Task: estimate the r²SCAN result for LiAg5Cl8 in I-4.
Answer: dip position in the reflection spectrum 490 nm and R at the reflectance dip 4 %

Task: estimate the r²SCAN result for ScPtGa5 in P4/mmm.
Answer: dip position in the reflection spectrum 700 nm and R at the reflectance dip 56 %

Task: estimate the r²SCAN result for La2MgCu2 in P4/mbm.
Answer: dip position in the reflection spectrum 440 nm and R at the reflectance dip 45 %

Task: estimate the r²SCAN result for Ce2Zn5Sn in Cmcm.
Answer: dip position in the reflection spectrum 460 nm and R at the reflectance dip 47 %

Q: What does r²SCAN give for Sr2Pt3InGe4 in P-4m2?
A: The dip position in the reflection spectrum is 600 nm and the R at the reflectance dip is 45 %.

Task: estimate the r²SCAN result for TiTa in P4/nmm.
Answer: dip position in the reflection spectrum 520 nm and R at the reflectance dip 42 %

Task: estimate the r²SCAN result for CaPd4In2Al in R-3m.
Answer: dip position in the reflection spectrum 450 nm and R at the reflectance dip 35 %

Q: What does r²SCAN give for Pd2In3 in P-3m1?
A: The dip position in the reflection spectrum is 460 nm and the R at the reflectance dip is 53 %.

Task: estimate the r²SCAN result for MgAu11 in Cmmm.
Answer: dip position in the reflection spectrum 470 nm and R at the reflectance dip 41 %

Task: estimate the r²SCAN result for TaAgZn2 in P4/mmm.
Answer: dip position in the reflection spectrum 420 nm and R at the reflectance dip 42 %

Task: estimate the r²SCAN result for EuC10 in Im-3.
Answer: dip position in the reflection spectrum 390 nm and R at the reflectance dip 26 %

Q: What does r2SCAN+U give for rutile MoO2?
A: The dip position in the reflection spectrum is 480 nm and the R at the reflectance dip is 8 %.

Q: What does r²SCAN give for ScHf4Se8 in R-3m?
A: The dip position in the reflection spectrum is 720 nm and the R at the reflectance dip is 16 %.

Q: What does r²SCAN give for Sr2AgGeSi2 in Fmmm?
A: The dip position in the reflection spectrum is 400 nm and the R at the reflectance dip is 41 %.

Task: estimate the r²SCAN result for Mg4Cu2In3 in C2/m.
Answer: dip position in the reflection spectrum 740 nm and R at the reflectance dip 70 %

Task: estimate the r²SCAN result for Zr2CuAl in Amm2.
Answer: dip position in the reflection spectrum 410 nm and R at the reflectance dip 40 %